DFT results

a single In adatom at a close-packed step of Cu(100) / r2SCAN+rVV10 / nearest-neighbour distance to Cu at the foot of the step: 2.66 Å / atoms-in-molecules (Bader) charge at the step foot: 0.32 e / unsigned Hirshfeld atomic spin moment at the foot of the step: 0.00 μ_B